| formula | case | theory | remark | result |
|---|---|---|---|---|
| amorphous InZnO_x (In/Zn = 1/1) | O atom (neighbours Zn at 1.94 Å (which has 4 O), Zn at 1.98 Å (5 O), In at 2.11 Å (5 O), In at 2.21 Å (6 O)), defect-free, melt-quenched sample 6, broadened by 1 eV, energy scale aligned to the experimental peak of ZnO | LAK with a full core hole on r2SCAN geometries | such values missed their lab check; a learned potential made the glass | onset of the O K-edge absorption (where the cross-section reaches 0.25 Mb) 532.16 eV; centroid of the O K-edge absorption (over 528 to 548 eV) 538.54 eV; peak energy of the O K-edge absorption (1st of 3 peaks) 534.1 eV; peak energy of the O K-edge absorption (2nd of 3 peaks) 537.1 eV; peak energy of the O K-edge absorption (3rd of 3 peaks) 544.7 eV |
| amorphous In-Ga oxide (In:Ga = 3:1) | O atom (of a hydroxyl; neighbours In at 2.18 Å (which has 6 O), In at 2.20 Å (6 O), In at 2.24 Å (6 O); H at 1.022 Å; 1.02 Å from the defect) at interstitial H (charge +1; as a hydroxyl; nearest metals In at 2.4 Å, In at 2.4 Å, In at 2.8 Å, In at 2.9 Å and In at 2.9 Å), 1 eV broadening, energy scale calibrated to ZnO's measured peak | r2SCAN with half a core hole | such values missed their lab check; a learned potential made the glass | onset of the O K-edge absorption (where the cross-section reaches 0.25 Mb) 532.86 eV; centroid of the O K-edge absorption (over 528 to 548 eV) 540.34 eV; peak energy of the O K-edge absorption (1st of 2 peaks) 534.8 eV; peak energy of the O K-edge absorption (2nd of 2 peaks) 541.9 eV |
| amorphous GaZnO_x (Ga/Zn = 1/2) | O atom (neighbours Zn at 1.86 Å (which has 4 O), Zn at 1.88 Å (4 O), Zn at 1.91 Å (4 O)), defect-free, melt-quenched sample 6, broadened by 1 eV, energy scale aligned to the experimental peak of ZnO | r2SCAN with a full core hole | such values missed their lab check; a learned potential made the glass | onset of the O K-edge absorption (where the cross-section reaches 0.25 Mb) 531.65 eV; centroid of the O K-edge absorption (over 528 to 548 eV) 538.63 eV; peak energy of the O K-edge absorption (1st of 2 peaks) 535.6 eV; peak energy of the O K-edge absorption (2nd of 2 peaks) 538.2 eV |
| amorphous GaZnO_x (Ga/Zn = 1/1) | O atom (neighbours Ga at 1.83 Å (which has 4 O), Ga at 1.87 Å (4 O), Zn at 2.07 Å (4 O)), defect-free, melt-quenched sample 6, broadened by 1 eV, energy scale aligned to the experimental peak of ZnO | r2SCAN with half a core hole | such values missed their lab check; a learned potential made the glass | onset of the O K-edge absorption (where the cross-section reaches 0.25 Mb) 532.77 eV; centroid of the O K-edge absorption (over 528 to 548 eV) 538.78 eV; peak energy of the O K-edge absorption (the only peak) 535.8 eV |
| amorphous mixed oxide of indium, gallium and zinc in the atomic proportions 4:1:1 | random O atom, free of defects | LAK with a full core hole on r2SCAN geometries | such values missed their lab check; a learned potential made the glass | onset of the O K-edge absorption (where the cross-section reaches 0.25 Mb, with 1 eV broadening, calibrated to ZnO's measured peak, mean over the 3 sites where it's bonded to 2 In and 2 Zn) 532.02 eV; onset of the O K-edge absorption (where the cross-section reaches 0.25 Mb, with 1 eV broadening, calibrated to ZnO's measured peak, mean over the 6 sites where it's bonded to 3 In) 531.16 eV; onset of the O K-edge absorption (where the cross-section reaches 0.25 Mb, with 1 eV broadening, calibrated to ZnO's measured peak, mean over the 4 sites where it's bonded to 3 In and 1 Ga) 532.02 eV; onset of the O K-edge absorption (where the cross-section reaches 0.25 Mb, with 1 eV broadening, calibrated to ZnO's measured peak, mean over the 12 sites where it's bonded to 3 In and 1 Zn) 531.65 eV; onset of the O K-edge absorption (where the cross-section reaches 0.25 Mb, with 1 eV broadening, calibrated to ZnO's measured peak, mean over the 8 sites where it's bonded to 4 In) 531.45 eV; onset of the O K-edge absorption (where the cross-section reaches 0.25 Mb, with 1 eV broadening, calibrated to ZnO's measured peak, mean over the 3 sites where it's bonded to 1 In, 1 Ga and 1 Zn) 532.19 eV |
| amorphous mixed oxide of indium, gallium and zinc in the atomic proportions 2:1:1 | O atom (neighbours Ga at 1.90 Å (which has 4 O), In at 2.11 Å (5 O), In at 2.21 Å (6 O), Zn at 2.25 Å (5 O); 3.72 Å from the defect) at an O vacancy (charge 0; the missing O was bonded to 2 In, 1 Ga and 1 Zn; nearest metals Ga at 2.2 Å, Zn at 2.2 Å, In at 2.3 Å, In at 2.6 Å and In at 3.0 Å), 1 eV broadening, energies calibrated against the measured ZnO peak | r2SCAN with half a core hole | such values missed their lab check; a learned potential made the glass; includes a lasting rearrangement of the glass | onset of the O K-edge absorption (where the cross-section reaches 0.25 Mb) 532.05 eV; centroid of the O K-edge absorption (over 528 to 548 eV) 538.52 eV; peak energy of the O K-edge absorption (1st of 3 peaks) 536.2 eV; peak energy of the O K-edge absorption (2nd of 3 peaks) 537.7 eV; peak energy of the O K-edge absorption (3rd of 3 peaks) 542.4 eV |
| amorphous mixed oxide of indium, gallium and zinc in the atomic proportions 2:3:1 | O atom (neighbours Ga at 1.85 Å (which has 5 O), Ga at 1.87 Å (5 O), In at 2.21 Å (5 O)), defect-free, melt-quenched sample 8, broadened by 1 eV, energy scale aligned to the experimental peak of ZnO | r2SCAN with half a core hole | such values missed their lab check; a learned potential made the glass | onset of the O K-edge absorption (where the cross-section reaches 0.25 Mb) 532.20 eV; centroid of the O K-edge absorption (over 528 to 548 eV) 539.12 eV; peak energy of the O K-edge absorption (1st of 3 peaks) 534.4 eV; peak energy of the O K-edge absorption (2nd of 3 peaks) 539.4 eV; peak energy of the O K-edge absorption (3rd of 3 peaks) 545.4 eV |
| amorphous InZnO_x (In/Zn = 2/1) | O atom (neighbours Zn at 2.03 Å (which has 4 O), In at 2.17 Å (5 O), In at 2.18 Å (5 O), In at 2.31 Å (5 O)), defect-free, melt-quenched sample 4, broadened by 1 eV, energy scale aligned to the experimental peak of ZnO | LAK with a full core hole on r2SCAN geometries | such values missed their lab check; a learned potential made the glass | onset of the O K-edge absorption (where the cross-section reaches 0.25 Mb) 531.73 eV; centroid of the O K-edge absorption (over 528 to 548 eV) 537.94 eV; peak energy of the O K-edge absorption (1st of 2 peaks) 533.9 eV; peak energy of the O K-edge absorption (2nd of 2 peaks) 536.7 eV |
| amorphous mixed oxide of indium, gallium and zinc in the atomic proportions 1:4:1 | O atom (neighbours Ga at 1.82 Å (which has 5 O), Zn at 1.92 Å (4 O), Zn at 2.03 Å (5 O)), defect-free, melt-quenched sample 5, broadened by 1 eV, energy scale aligned to the experimental peak of ZnO | r2SCAN with half a core hole | such values missed their lab check; a learned potential made the glass | onset of the O K-edge absorption (where the cross-section reaches 0.25 Mb) 532.19 eV; centroid of the O K-edge absorption (over 528 to 548 eV) 538.93 eV; peak energy of the O K-edge absorption (1st of 2 peaks) 536.1 eV; peak energy of the O K-edge absorption (2nd of 2 peaks) 539.3 eV |
| amorphous GaZnO_x (Ga/Zn = 1/5) | O atom (neighbours Ga at 1.81 Å (which has 4 O), Zn at 1.93 Å (4 O), Zn at 1.96 Å (4 O)), defect-free, melt-quenched sample 4, broadened by 1 eV, energy scale aligned to the experimental peak of ZnO | r2SCAN with half a core hole | such values missed their lab check; a learned potential made the glass | onset of the O K-edge absorption (where the cross-section reaches 0.25 Mb) 532.14 eV; centroid of the O K-edge absorption (over 528 to 548 eV) 539.05 eV; peak energy of the O K-edge absorption (1st of 3 peaks) 535.3 eV; peak energy of the O K-edge absorption (2nd of 3 peaks) 537.2 eV; peak energy of the O K-edge absorption (3rd of 3 peaks) 544.5 eV |
| amorphous InZnO_x (In/Zn = 1/3) | O atom (neighbours Zn at 1.97 Å (which has 4 O), Zn at 2.01 Å (4 O), In at 2.10 Å (5 O), In at 2.34 Å (6 O)), defect-free, melt-quenched sample 5, broadened by 1 eV, energy scale aligned to the experimental peak of ZnO | LAK with a full core hole on r2SCAN geometries | such values missed their lab check; a learned potential made the glass | onset of the O K-edge absorption (where the cross-section reaches 0.25 Mb) 531.69 eV; centroid of the O K-edge absorption (over 528 to 548 eV) 538.47 eV; peak energy of the O K-edge absorption (1st of 2 peaks) 533.6 eV; peak energy of the O K-edge absorption (2nd of 2 peaks) 539.7 eV |
| amorphous GaZnO_x (Ga/Zn = 2/1) | O atom (neighbours Ga at 1.87 Å (which has 5 O), Zn at 1.87 Å (3 O), Zn at 1.93 Å (4 O)), defect-free, melt-quenched sample 2, broadened by 1 eV, energy scale aligned to the experimental peak of ZnO | LAK with a full core hole on r2SCAN geometries | such values missed their lab check; a learned potential made the glass | onset of the O K-edge absorption (where the cross-section reaches 0.25 Mb) 531.69 eV; centroid of the O K-edge absorption (over 528 to 548 eV) 538.82 eV; peak energy of the O K-edge absorption (1st of 3 peaks) 534.4 eV; peak energy of the O K-edge absorption (2nd of 3 peaks) 536.7 eV; peak energy of the O K-edge absorption (3rd of 3 peaks) 541.0 eV |